{"compound": "YPb2TaO6", "space_group": "P4/mmm", "system": "using the ScPb2TaO6 cell parameters", "method": "SevenNet-0 (machine-learned potential)", "remark": "without LO-TO splitting", "ω_max(Γ) [cm^-1]": 866}
{"compound": "Li2TaNbO6", "space_group": "R3", "system": "+3.6% shear, axes [0001] and [1-100]", "method": "GGA-PBEsol", "remark": "doubtful", "electron effective mass m* [m_e]": 2.97}
{"compound": "CsCl-type MgY", "system": "relaxed from Pmma", "method": "r²SCAN", "bulk modulus B [GPa]": 44, "expt.": "bulk modulus 42 GPa (Voigt average from measured stiffnesses)"}
{"compound": "InGaSb2", "space_group": "P3m1", "method": "GGA-PBEsol", "average volume per atom [A^3/atom]": 31.6}
{"compound": "alpha-HScO2", "space_group": "Pnma", "method": "SevenNet-0 (machine-learned potential)", "average volume per atom [A^3/atom]": 10.1}
{"compound": "CoFe", "space_group": "Imma", "method": "GGA-PBEsol", "remark": "doubtful: it includes the strain energy of another functional's geometry", "energy difference ΔE with respect to the R-3m ordered configuration [meV per atom]": -6.234}
{"compound": "Hf4Sn2CN", "space_group": "P-3m1", "method": "GGA-PBE", "remark": "doubtful: it includes the strain energy of another functional's geometry", "ΔEf [eV atom⁻¹]": -0.91}
{"compound": "Eu2Ni2Ga", "space_group": "Pbam", "method": "PBE+U", "a [Å]": 6.869, "lattice parameter b [Å]": 7.757, "c-axis length [Å]": 4.134}
{"compound": "SnSSe", "system": "2D sheet", "method": "PBE+SOC", "theoretical direct gap Eg,dir [eV]": 1.419}
{"compound": "InGaS2", "space_group": "P-3m1", "method": "PBE+D3(BJ)", "bulk modulus B [GPa]": 32}
{"compound": "TiV2NbO8", "space_group": "Pmmm", "system": "under an applied pressure of 20 GPa", "method": "AM05+U", "average DOS within approximately ±0.4 eV of the Fermi level [states/eV per atom]": 0.193, "spin polarisation of the electronic states near the Fermi level [%]": 72.43, "largest local magnetic moment (spin contribution) [μ_B]": 1.336}
{"compound": "GeSiN2O", "space_group": "P2_1", "method": "GGA-PBEsol", "theoretical Eg [eV]": 3.67}
{"compound": "Cd3ZnS4", "space_group": "P-43m", "system": "under an applied pressure of 3 GPa", "method": "LDA", "average volume per atom [A^3/atom]": 21.7}
{"compound": "NaCl-type SnSb", "system": "uniaxial [001] strain of +1%", "method": "LDA", "average DOS within approximately ±0.2 eV of the Fermi level [states/eV per atom]": 0.441, "average Fermi velocity [10⁵ m/s]": 13.63, "E(ε) − E(0) [meV per atom]": 1.087, "uniaxial tensile stress (negative in compression) [GPa]": 1.400}
{"compound": "Cu2AuCl3", "space_group": "P-3m1", "method": "r²SCAN", "remark": "doubtful", "average DOS within approximately ±0.2 eV of the Fermi level [states/eV per atom]": 0.164}
{"compound": "TiMoN2", "space_group": "P-6", "system": "uniaxial [1-100] strain of -0.5%", "method": "GGA-PBEsol", "average DOS within approximately ±0.4 eV of the Fermi level [states/eV per atom]": 0.183, "E(ε) − E(0) [meV per atom]": 0.361, "uniaxial tensile stress (negative in compression) [GPa]": -2.046}